## fluorine incorporated in place of oxygen in an amorphous Ga-Zn-O network (Ga-to-Zn ratio of 1 to 5), O site originally coordinated by two Ga at 1.80 and 1.82 Å and one Zn at 1.96 Å
r²SCAN results
remark: a learned potential made the glass; not checked against measurements; one site in one model; includes a lasting rearrangement of the glass
reaction energy of filling the O vacancy (negative if favourable) (from ½F2, charge 0 when empty and +1 when filled, Fermi level at the conduction band minimum): -4.87 eV
reaction energy of filling the O vacancy (negative if favourable) (from ½F2, charge +2 when empty and +1 when filled, Fermi level at the conduction band minimum): -5.86 eV

## one Cl atom replacing one O atom in amorphous In-Ga-Zn oxide (In:Ga:Zn atomic ratio 2:3:1), O site originally coordinated by two Ga (1.88, 2.02 Å), one Zn (2.12 Å) and one In (2.22 Å)
HSE06 (relaxed in HSE06) results
remark: a learned potential made the glass; not checked against measurements; one site in one model; includes a lasting rearrangement of the glass
reaction energy of filling the O vacancy (negative if favourable) (from ½Cl2, charge 0 when empty and +1 when filled, Fermi level at the conduction band minimum): -1.79 eV
reaction energy of filling the O vacancy (negative if favourable) (from ½Cl2, charge +2 when empty and +1 when filled, Fermi level at the conduction band minimum): -1.48 eV

## nitrogen incorporated in place of oxygen in an amorphous Ga-Zn-O network (Ga-to-Zn ratio of 5 to 1), mean of 8 replaced O sites, each bonded to 3 Ga
HSE06 results
remark: a learned potential made the glass; not checked against measurements, and a related check on crystals missed
reaction energy of filling the O vacancy (negative if favourable) (from ½N2, charge 0 when empty and -1 when filled, Fermi level at the conduction band minimum): -0.78 eV

## chlorine incorporated in place of oxygen in an amorphous Ga-Zn-O network (Ga-to-Zn ratio of 1 to 1), O site originally coordinated by two Ga at 1.85 and 1.89 Å and one Zn at 1.97 Å
r²SCAN results
remark: a learned potential made the glass; not checked against measurements; one site in one model
reaction energy of filling the O vacancy (negative if favourable) (from ½Cl2, charge 0 when empty and +1 when filled, Fermi level at the conduction band minimum): -2.16 eV
reaction energy of filling the O vacancy (negative if favourable) (from ½Cl2, charge +2 when empty and +1 when filled, Fermi level at the conduction band minimum): -2.04 eV

## chlorine incorporated in place of oxygen in an amorphous In-Ga-O network (In-to-Ga ratio of 1 to 5), avg. over sites
r²SCAN results
remark: a learned potential made the glass; not checked against measurements; the sites that gave a value needn't be typical
reaction energy of filling the O vacancy (negative if favourable) (from ½Cl2, charge +2 when empty and +1 when filled, Fermi level at the conduction band minimum): -2.19 eV